Crystal	Space group	Case	Functional	Electron affinity [eV]
HfCu2S2Se(001) surface	C2/m	13.3 Å thick film	r2SCAN+SOC	3.70